First-principles data

Crystal; Symmetry; Case; Method; ⟨dNN⟩ [angstrom]; Geometric slab thickness excluding atomic radii [angstrom]; Smallest interatomic separation [angstrom]
KVCl6; F-43m; (110) surface, 17.0 Å film; HSE06; 2.370; 17.55; 2.170
Au8Ag3Al2; Cmmm; (010) surface, 7.5 Å film; r2SCAN; 2.604; 6.892; 2.493